compound  space group  case  functional  remark  surface energy [J/m²]  experiment
MgCaO2(10-10) surface  R-3m  slab thickness = 5.5 Å  PBE  doubtful: it includes the strain energy of another functional's geometry  2.0  -
LiAlO2  P41212  (001) surface, 6.3 Å film  revPBE+D3(BJ)  doubtful: it includes the strain energy of another functional's geometry  2.2  -
Fe3Co(100) surface  Pmma  slab thickness = 7.9 Å  PET-OMat-S (machine-learned potential)  -  2.5  -
Au4Cu  C2/m  (001) surface, 17.5 Å film  EAM (force field)  -  1.4  Cu0.2Au0.8 (alloy): mean surface energy 1.14 J/m² (1123 K)
AgGaO2  P3m1  (11-20) surface, 6.3 Å film  PBE  doubtful: it includes the strain energy of another functional's geometry  0.1  -
Mo2Ga5  P4/mbm  (100) surface, 4.6 Å film  PET-OMat-S (machine-learned potential)  -  1.3  -
α-Al2O3  R-3c  (10-11) surface, 9.9 Å film  SevenNet-l3i5 (machine-learned potential)  -  2.0  Al2O3 (R-3c): mean surface energy 1 J/m² (from equilibrium with liquid nickel, sessile drop)
Ag3Al(100) surface  Pmmn  slab thickness = 6.9 Å  r2SCAN  -  1.0  -
In(0001) surface  P63/mmc  slab thickness = 8.3 Å  PBEsol+D3(BJ)  -  0.7  In (phase not stated): mean surface energy 0.674 J/m² (high temperature, printed temperature unit doubtful)
AgGaNBr(11-20) surface  R3m  slab thickness = 10.0 Å  PBEsol  -  0.3  -
MnZnTe2(001) surface  Pnnm  slab thickness = 6.3 Å  PBE  doubtful: it includes the strain energy of another functional's geometry  0.4  -
AuGa(100) surface  Pnma  slab thickness = 9.3 Å  PET-MAD-S 1.6 (machine-learned potential)  -  0.9  -
IrCoGe2  P21  (100) surface, 14.2 Å film  PET-OMat-S (machine-learned potential)  -  1.3  -
ScGa(110) surface  Pm-3m  slab thickness = 9.5 Å  PBE  -  1.1  -
MgCO3  Pnma  (110) surface, 7.0 Å film  PBE  -  0.6  -
HfSi(10-10) surface  P63/mmc  slab thickness = 12.8 Å  MACE-MPA-0 (machine-learned potential)  -  1.4  -
Al2PAs(11-20) surface  R3m  slab thickness = 7.9 Å  PBEsol  -  0.9  -
L11 NiCu(10-10) surface  -  slab thickness = 5.7 Å  PBEsol  -  2.3  -
CuPt-type InGaAs2(11-20) surface  -  slab thickness = 4.2 Å  r2SCAN  doubtful: it includes the strain energy of another functional's geometry  0.5  -
GaAlN2(11-20) surface  P3m1  slab thickness = 4.7 Å  PBEsol  -  2.2  -
CdBeSeTe(11-20) surface  P3m1  slab thickness = 12.5 Å  PBE  -  0.2  -
AuTl2(101) surface  I4/mcm  slab thickness = 11.1 Å  SevenNet-0 (machine-learned potential)  -  0.2  -
WSiGe(0001) surface  P3212  slab thickness = 11.1 Å  SevenNet-l3i5 (machine-learned potential)  -  1.2  -
CuO(101) surface  P42/mmc  slab thickness = 10.1 Å  PBEsol  -  0.8  -